First-principles data

WC predicts that a neutral Fe vacancy defect (next to 5 Ni and 7 Pt) in Fe3Pt4PdNi4 in No. 6 (24-atom cell, from the pure elements) (remark: doubtful: it includes the strain energy of another functional's geometry) has a formation energy of 1.7 eV.
DFT-HSE06 predicts that neutral interstitial H in Y3PtZn2 in No. 164 (36-atom cell, from the pure elements) (remark: doubtful: it includes the strain energy of another functional's geometry) has a formation energy of -0.2 eV.
DFT (LDA) gives neutral Cu on the Al site (site 4 of 4) in CuAl7 in No. 123 (32-atom cell, Al-rich) (remark: doubtful: it includes the strain energy of another functional's geometry) a formation energy of -0.1 eV.
MACE-MPA-0 (machine-learned potential) gives neutral Fe on the As site in Fe3As in No. 223 (32-atom cell, Fe-rich) a formation energy of 0.1 eV.